Crystal	Case	Method	Remark	Result
tetragonal PbTiO3	C incorporated on the O sublattice, 2c Wyckoff site, 2 Ti neighbors at an average of 1.97 Å, chemical potentials referenced to the elemental phases (Δμi = 0)	DFT-HSE06	not checked against measurements	defect formation energy at mid-gap 6.12 eV; stable charge state q at midgap EF 4 e; defect formation energy at the valence band maximum (q = +4) -0.11 eV; defect formation energy at the valence band maximum (q = -2) 11.06 eV
first intermediate in the aqueous cleavage of the Si-N bond of Si(OH)2F-NHSiH3 (a cluster model of silicon nitride) by HF with H3PO4	3 further explicit waters, etchant at 1 mol/L, its parts already together, associative path; at this point: adduct	B3LYP-D4/C-PCM	-	Si–N(leaving group) distance 1.961 Å